First-principles data

formula; space group; case; theory; result
CuAu-ordered GaInSb2; -; -; PBE; "density 5.349 g/cm³; mean distance to the nearest neighbour 2.754 Å; lattice constant a 4.544 Å; lattice constant c 6.436 Å; mean distance from In to its 4 nearest neighbours 2.848 Å"
monoclinic InGaAlAs3; No. 6; (1,1) superlattice; revPBE; computed band gap 0.5 eV